formula  case  method  remark  total energy relative to the ferroelectric orthorhombic (Pca2_1) film [meV per formula unit]
vacancy-compensated Ca-doped HfO₂ (monoclinic, P21/c) with 3.12% Ca on cation sites and 1.56% vacancies on O sites  film constrained in plane to the (001) net of the polar phase, biaxially strained by +1%, own lowest-energy orientation, alloy modeled by one Hf₃₁CaO₆₃ SQS  r²SCAN  not checked against measurements  -49.9
P42/nmc-phase Hf₀.₅Zr₀.₅O₂ whose cation sites are 3.12% Ca and whose O sites are 1.56% vacant, the vacancies compensating the dopant  film constrained in plane to the (111) net of the polar phase, biaxially strained by +2%, own lowest-energy orientation, alloy modeled by one Zr₁₆Hf₁₅CaO₆₃ SQS  DFT-LDA  the same calculation in r2SCAN+rVV10 missed its lab check; the tetragonal cell is distorted, and is tetragonal only on average  7.4
monoclinic (P21/c) Hf0.5Zr0.5O2 with Ti on 6.25% of the cation sites  clamped to the polar phase's (001) plane at +1% biaxial strain, in its own lowest orientation, one quasi-random Hf15Zr15Ti2O64 cell  r²SCAN+rVV10  not checked against measurements  -37.4
monoclinic P21/c HfO₂  coherent with the (101) plane of the polar phase at -1% biaxial strain, in its own most stable orientation  DFT-LDA  not checked against measurements; the monoclinic phase is strongly distorted  73.3
polar orthorhombic (Pca21) HfO2 with Mg on 3.12% of the cation sites and compensating vacancies on 1.56% of the O sites  clamped to the polar phase's (111) plane at +3% biaxial strain, in its own lowest orientation, one quasi-random Hf31MgO63 cell  r²SCAN  not checked against measurements  0.0
baddeleyite-type (P21/c) HfO₂ with 1.56% of O sites left empty and no charge compensation of the vacancies  coherent with the polar phase's (001) plane at -2% biaxial strain, in its own energetically preferred orientation, Hf₃₂O₆₃ simulation cell  r²SCAN+rVV10  not checked against measurements  -30.7
vacancy-compensated Mg-doped ZrO₂ (monoclinic, P21/c) with 3.12% Mg on cation sites and 1.56% vacancies on O sites  film constrained in plane to the (001) net of the polar phase, biaxially strained by +2%, own lowest-energy orientation, alloy modeled by one Zr₃₁MgO₆₃ SQS  r²SCAN  not checked against measurements  -79.5
monoclinic P21/c Hf₀.₅Zr₀.₅O₂  film constrained in plane to the (001) net of the polar phase, biaxially strained by -1%, own lowest-energy orientation, alloy modeled by one Hf₁₆Zr₁₆O₆₄ SQS  HSE06 on r²SCAN+rVV10 geometries  not checked against measurements  -53.6
vacancy-compensated Y-doped Hf₀.₅Zr₀.₅O₂ in the antipolar Pbca structure, 6.25% Y on cation sites, 1.56% V_O on O sites  film constrained in plane to the (001) net of the polar phase, biaxially strained by +3%, own lowest-energy orientation, alloy modeled by one Hf₁₅Zr₁₅Y₂O₆₃ SQS  HSE06 on r²SCAN+rVV10 geometries  not checked against measurements  -12.9
Ce-doped monoclinic ZrO₂ (P21/c) with 6.25% of cation sites substituted  film constrained in plane to the (111) net of the polar phase, biaxially strained by +2%, own lowest-energy orientation, alloy modeled by one Zr₃₀Ce₂O₆₄ SQS  r²SCAN+rVV10  not checked against measurements  -5.4
tetragonal (P42/nmc) HfO2 with Ti on 6.25% of the cation sites  clamped to the polar phase's (001) plane at -3% biaxial strain, in its own lowest orientation, one quasi-random Hf30Ti2O64 cell  r²SCAN+rVV10  this method missed its lab check; the tetragonal cell is distorted, and is tetragonal only on average  26.3
polar orthorhombic (Pca21) ZrO2  clamped to the polar phase's (001) plane at +3% biaxial strain, in its own lowest orientation  RPA@r²SCAN on r²SCAN+rVV10 geometries  not checked against measurements  -25.2
vacancy-compensated Mg-doped Hf₀.₅Zr₀.₅O₂ (monoclinic, P21/c) with 3.12% Mg on cation sites and 1.56% vacancies on O sites  film constrained in plane to the (001) net of the polar phase, biaxially strained by -1%, own lowest-energy orientation, alloy modeled by one Zr₁₆Hf₁₅MgO₆₃ SQS  DFT-LDA  not checked against measurements  -32.1
Ca-substituted polar orthorhombic ZrO₂ with Ca on 3.12% of cation sites and 1.56% of the O sites vacant to compensate it  film constrained in plane to the (111) net of the polar phase, biaxially strained by -3%, own lowest-energy orientation, alloy modeled by one Zr₃₁CaO₆₃ SQS  r²SCAN+rVV10  not checked against measurements  -0.5
vacancy-compensated Al-doped HfO₂ in the antipolar Pbca structure, 6.25% Al on cation sites, 1.56% V_O on O sites  film constrained in plane to the (111) net of the polar phase, biaxially strained by +1%, own lowest-energy orientation, alloy modeled by one Hf₃₀Al₂O₆₃ SQS  r²SCAN+rVV10  not checked against measurements  0.9
tetragonal (P42/nmc) Hf0.5Zr0.5O2 with Ge on 6.25% of the cation sites  clamped to the polar phase's (111) plane at 0% biaxial strain, in its own lowest orientation, one quasi-random Hf15Zr15Ge2O64 cell  DFT-LDA  the same calculation in r2SCAN+rVV10 missed its lab check  -2.9
polar orthorhombic (Pca21) Hf0.5Zr0.5O2 with Sc on 6.25% of the cation sites and compensating vacancies on 1.56% of the O sites  clamped to the polar phase's (001) plane at +2% biaxial strain, in its own lowest orientation, one quasi-random Hf15Zr15Sc2O63 cell  DFT-LDA  not checked against measurements  -13.1
vacancy-compensated Ba-doped HfO₂ in the antipolar Pbca structure, 3.12% Ba on cation sites, 1.56% V_O on O sites  film constrained in plane to the (001) net of the polar phase, biaxially strained by +1%, own lowest-energy orientation, alloy modeled by one Hf₃₁BaO₆₃ SQS  r²SCAN+rVV10  not checked against measurements  -24.8
HfO₂ in the tetragonal P42/nmc phase with 6.25% cerium substitution on the cation sublattice  film constrained in plane to the (111) net of the polar phase, biaxially strained by 0%, own lowest-energy orientation, alloy modeled by one Hf₃₀Ce₂O₆₄ SQS  HSE06 on r²SCAN+rVV10 geometries  the same calculation in r2SCAN+rVV10 missed its lab check  64.9
orthorhombic antipolar ZrO₂ (space group No. 61, Pbca) containing titanium on 6.25% of its cation sites  film constrained in plane to the (001) net of the polar phase, biaxially strained by +2%, own lowest-energy orientation, alloy modeled by one Zr₃₀Ti₂O₆₄ SQS  r²SCAN+rVV10  not checked against measurements  -7.6
tetragonal (P42/nmc) Hf0.5Zr0.5O2 with Ce on 6.25% of the cation sites  clamped to the polar phase's (111) plane at -2% biaxial strain, in its own lowest orientation, one quasi-random Hf15Zr15Ce2O64 cell  GGA-PBEsol  the same calculation in r2SCAN+rVV10 missed its lab check; the tetragonal cell is distorted, and is tetragonal only on average  6.6
P42/nmc-phase Hf₀.₅Zr₀.₅O₂ whose cation sites are 6.25% Gd and whose O sites are 1.56% vacant, the vacancies compensating the dopant  film constrained in plane to the (111) net of the polar phase, biaxially strained by 0%, own lowest-energy orientation, alloy modeled by one Hf₁₅Zr₁₅Gd₂O₆₃ SQS  r²SCAN+rVV10  this method missed its lab check; the tetragonal cell is distorted, and is tetragonal only on average  16.5
tetragonal (P42/nmc) ZrO2 with Sc on 6.25% of the cation sites and compensating vacancies on 1.56% of the O sites  clamped to the polar phase's (001) plane at +1% biaxial strain, in its own lowest orientation, one quasi-random Zr30Sc2O63 cell  GGA-PBEsol  the same calculation in r2SCAN+rVV10 missed its lab check  26.5
vacancy-compensated Ba-doped ZrO₂ (monoclinic, P21/c) with 3.12% Ba on cation sites and 1.56% vacancies on O sites  film constrained in plane to the (111) net of the polar phase, biaxially strained by +1%, own lowest-energy orientation, alloy modeled by one Zr₃₁BaO₆₃ SQS  HSE06 on r²SCAN+rVV10 geometries  not checked against measurements  24.3